| crystal | symmetry | system | method | electronic DOS in a window of about ±0.4 eV centered on the Fermi energy [states/eV per atom] | spin polarisation near the Fermi level [%] | total spin magnetic moment of the cell [μB] | largest local magnetic moment (spin contribution) [μB] |
|---|---|---|---|---|---|---|---|
| MnFe$_3$Co$_2$Ni$_{10}$ | No. 25 | far configuration | DFT-PBEsol | 0.900 | -30.32 | 20.28 | 2.846 |